Compound & Space group & System & Theory & Remark & Result & observed \\
\hline
Al8S3SeTe4 & - & neutral missing Al atom (v_Al) (site 3 of 4) in a sheet, 32-atom cell, from the pure elements & SevenNet-0+D3(BJ) (machine-learned potential) & - & formation energy 0.25 eV & - \\
MoO6W & Pm & neutral Mo on the W site (Mo_W), 32-atom cell, from the pure elements & PET-MAD-S 1.6 (machine-learned potential) & doubtful: it includes the strain energy of another functional's geometry & formation energy 0.83 eV & - \\
monoclinic NaOH & P21/m & (010) surface, 10.1 Å film & r2SCAN meta-GGA & - & distance between the film's outermost nuclei 9.390 Å; shortest distance between two atoms 0.961 Å & - \\
(11-20) AgAlS2 surface & P3m1 & 8.7 Å film & DFT (PBEsol) & - & electron affinity 4.41 eV & - \\
Cd3ZnS2Se2 & P1 & neutral Cd vacancy (next to 2 S and 2 Se), 32-atom cell & DFT (PBE) & - & mean outward shift of the defect site's first shell of neighbours -0.085 Å; largest shift of a host atom 0.201 Å & - \\
(11-20) Al2As3B surface & P3m1 & 5.8 Å film & PET-OMat-S (machine-learned potential) & - & surface energy 0.50 J/m2 & - \\
Al4GaSb5 & R3m & neutral missing Ga atom (v_Ga), 40-atom cell & DFT (PBEsol) & - & calculated widest gap near the Fermi level 0.579 eV; calculated gap between filled and empty levels 0.000 eV & Al0.8Ga0.2Sb (alloy, F-43m): band gap 1.49 eV (300 K, cast ingot, p-type 8.6e17 to 2.8e18 cm-3, optical) \\
CrNb2CN2 & Imm2 & - & DFT (PBEsol) & - & formation energy -0.80 eV/atom & - \\
(11-20) GaN4ScY2 surface & R3m & 8.2 Å film & DFT (PBEsol) & - & surface energy 2.10 J/m2 & - \\
(11-20) Cd4HgS5 surface & R3m & 8.3 Å film & PBEsol+D3(BJ) & - & ionization energy 5.79 eV & - \\
r-BN & R3m & sheet, 1 layer & r2SCAN+rVV10 & - & electron affinity 0.86 eV & BN (cubic, F-43m): electron affinity -0.3 eV \\
NiAg2Al5 & Pmm2 & (110) surface, 11.6 Å film & MACE-MPA-0 (machine-learned potential) & - & surface energy 0.64 J/m2 & - \\
Al4As3In2P3 & Cm & neutral missing As atom (v_As) (next to 3 Al and 1 In), 36-atom cell, from the pure elements & SevenNet-0 (machine-learned potential) & - & formation energy 2.82 eV & - \\
LiPdGa2 & Fm-3m & neutral Pd vacancy, 32-atom cell & DFT (PBE) & - & density of states within about 0.4 eV of the Fermi level 0.267 states/eV per atom & - \\
(100) GeSc2Te4 surface & I-4m2 & 8.9 Å film & DFT (PBE) & - & mean distance to the nearest neighbour 2.812 Å; distance between the film's outermost nuclei 6.942 Å; shortest distance between two atoms 2.713 Å & - \\
Br3Cl3Rb2Sn & Fmm2 & neutral missing Sn atom (v_Sn), 36-atom cell, from the pure elements & r2SCAN meta-GGA & - & formation energy 5.88 eV & - \\
As2CsTe7V & C2 & - & DFT (PBE) & - & net magnetic moment 0.18 μB/atom & - \\
Li2BiNbO6 & R3 & - & DFT (PBE) & - & formation energy -1.90 eV/atom & - \\
InS & C2/m & - & GLLB-SC & - & calculated band gap 1.50 eV & InS (β, orthorhombic, Pnnm): band gap 2.07 eV (indirect) \\
CdFe4GeO8 & F-43m & - & DFT (PBE) & - & largest spin moment on one atom 3.611 μB & - \\
(100) BiO4V surface & P4/nbm & 5.6 Å film & CHGNet 0.3.0 (machine-learned potential) & - & surface energy 0.13 J/m2 & - \\
RuNiAl2 & P4/mmm & (110) surface, 12.6 Å film & LDA (VWN) & doubtful: it includes the strain energy of another functional's geometry & surface energy 2.32 J/m2 & - \\
Mo3S8W & Pmm2 & neutral missing Mo atom (v_Mo) (site 1 of 3), 24-atom cell, from the pure elements & SevenNet-l3i5+D3(BJ) (machine-learned potential) & - & formation energy 5.06 eV & - \\
(101) Bi2O2Te surface & I4/mmm & 11.5 Å film & PBE+D3(BJ) & - & calculated smallest direct gap 0.705 eV & - \\
B4GeLi & Pmmm & neutral missing B atom (v_B) (site 2 of 2), 24-atom cell, from the pure elements & PET-MAD-S 1.6 (machine-learned potential) & - & formation energy 1.53 eV & - \\
Ca3La3Pb2 & R-3m & neutral missing La atom (v_La), 32-atom cell, from the pure elements & r2SCAN meta-GGA & - & formation energy 0.97 eV & - \\
Mg7S6SeTeZn & Cm & - & DFT (PBEsol) & - & hole mass (harmonic mean over directions) 0.532 m_e; energy of mixing from Zn8S6SeTe and Mg8S6SeTe in the Cm structure 13.42 meV/atom & - \\
BaCaLiMgZn2 & Pm & - & SevenNet-0 (machine-learned potential) & - & formation energy -0.15 eV/atom & - \\
(11-20) Ge2SiSn surface & R3m & 4.2 Å film, hydrogen-capped & DFT (PBE) & - & surface energy relative to the bulk and H2 molecules 0.251 J/m² & - \\
4H-CSi & - & - & DFT (PBE) & - & calculated smallest direct gap 3.408 eV & CSi (3C, F-43m): smallest direct gap 5.8 eV (X5v-X1c critical point transition, assigned with band calculation, reflectivity) \\
NbSi4Ti & F222 & - & r2SCAN meta-GGA & - & density of states within about 0.4 eV of the Fermi level 0.258 states/eV per atom & - \\
(010) Al2PtTa surface & Pmc21 & 17.0 Å film & r2SCAN meta-GGA & - & work function 4.12 eV & - \\